crystal  symmetry  system  theory  remark  lattice thermal conductivity at 300 K (along c) [W/(m K)]
GaInZnO4  #160  Li in an interstitial position, ordered host, 1×10²⁰ defects per cm³ in charge state +1, excluding free-carrier scattering  HSE06 (partly with r2SCAN force constants) + T-matrix and Boltzmann transport  the same calculation in r2SCAN missed its lab check on dopants that give free carriers; the defect's scattering is probably a little low; the real, disordered material conducts heat much less well  16.4